DFT (r2SCAN) gives Sc3CuSe [Cmcm, #63] a principal EFG component V_zz at the Cu site of -4.21 ×10²¹ V/m², a η_Q(Cu) of 0.26, a Cu NQCC (absolute value) of 22.4 MHz, a highest nuclear quadrupole resonance frequency of copper of 11.3 MHz, a principal EFG component V_zz at the Se site of 1.94 ×10²¹ V/m² and a η_Q(Se) of 0.20.
r²SCAN+rVV10 gives Na3PaGe2Se6 [C2/m] a principal EFG component V_zz at the Pa site of 14.2 ×10²¹ V/m², a η_Q(Pa) of 0.02, a principal EFG component V_zz at the Ge site of -1.04 ×10²¹ V/m², a η_Q(Ge) of 0.02, a Ge NQCC (absolute value) of 4.91 MHz and a highest nuclear quadrupole resonance frequency of germanium of 0.818 MHz.
r²SCAN+U predicts that MnFe(PO4)2 [P21/m, #11] has a principal EFG component V_zz at the Mn site of 2.21 ×10²¹ V/m², a η_Q(Mn) of 0.65, a Mn NQCC (absolute value) of 17.6 MHz, a highest nuclear quadrupole resonance frequency of manganese of 4.94 MHz, a principal EFG component V_zz at the Fe site of 7.29 ×10²¹ V/m² and a η_Q(Fe) of 0.79.
DFT (r2SCAN) predicts that YCoGa6 [P4/mmm, #123] has a principal EFG component V_zz at the Y site of 6.58 ×10²¹ V/m², a η_Q(Y) of 0.00, a principal EFG component V_zz at the Co site of 1.05 ×10²¹ V/m², a η_Q(Co) of 0.00, a Co NQCC (absolute value) of 10.7 MHz and a highest nuclear quadrupole resonance frequency of cobalt of 2.29 MHz.
DFT (r2SCAN) predicts that La3PdPt2 [R-3c, #167] has a principal EFG component V_zz at the La site of 14.1 ×10²¹ V/m², a η_Q(La) of 0.14, a La NQCC (absolute value) of 70.3 MHz, a highest nuclear quadrupole resonance frequency of lanthanum of 15.0 MHz, a principal EFG component V_zz at the Pd site of -17.3 ×10²¹ V/m² and a η_Q(Pd) of 0.00.
DFT (r2SCAN) gives ScRuSi [P-62m] a principal EFG component V_zz at the Sc site of -1.15 ×10²¹ V/m², a η_Q(Sc) of 0.82, a Sc NQCC (absolute value) of 6.11 MHz, a highest nuclear quadrupole resonance frequency of scandium of 1.21 MHz, a principal EFG component V_zz at the Ru site of 8.22 ×10²¹ V/m² and a η_Q(Ru) of 0.36.
DFT (r2SCAN) predicts that SrMg2Zn2Ge2 [R-3m] has a principal EFG component V_zz at the Ge site of -4.06 ×10²¹ V/m², a η_Q(Ge) of 0.00, a Ge NQCC (absolute value) of 19.3 MHz and a highest nuclear quadrupole resonance frequency of germanium of 3.21 MHz.
r²SCAN+rVV10 gives Tl2TiBrCl5 [I4mm] a principal EFG component V_zz at the Br site of 13.8 ×10²¹ V/m², a η_Q(Br) of 0.00, a Br NQCC (absolute value) of 103 MHz and a highest nuclear quadrupole resonance frequency of bromine of 51.5 MHz.
DFT (r2SCAN) predicts that CeIrAlH2 [P63/mmc] has a principal EFG component V_zz at the Al site of 7.08 ×10²¹ V/m², a η_Q(Al) of 0.01, an Al NQCC (absolute value) of 25.1 MHz, a highest nuclear quadrupole resonance frequency of aluminum of 7.53 MHz, a principal EFG component V_zz at the H site of 1.03 ×10²¹ V/m² and a η_Q(H) of 0.00.
DFT (r2SCAN) predicts that Sc4AuZn3 [P4/mmm, #123] has a principal EFG component V_zz at the Sc site of -0.93 ×10²¹ V/m², a η_Q(Sc) of 0.80, a Sc NQCC (absolute value) of 4.94 MHz and a highest nuclear quadrupole resonance frequency of scandium of 0.987 MHz.
DFT (r2SCAN) gives Ti4GeC2Sb [P-6m2, #187] a principal EFG component V_zz at the Ge site of -21.4 ×10²¹ V/m², a η_Q(Ge) of 0.00, a Ge NQCC (absolute value) of 101 MHz, a highest nuclear quadrupole resonance frequency of germanium of 16.9 MHz, a principal EFG component V_zz at the C site of 0.13 ×10²¹ V/m² and a η_Q(C) of 0.00.
r²SCAN+rVV10 predicts that Tl4SIF [P21/m, #11] has a principal EFG component V_zz at the S site of -1.29 ×10²¹ V/m², a η_Q(S) of 0.48, a S NQCC (absolute value) of 2.17 MHz, a highest nuclear quadrupole resonance frequency of sulfur of 1.13 MHz, a principal EFG component V_zz at the I site of -3.92 ×10²¹ V/m² and a η_Q(I) of 0.98.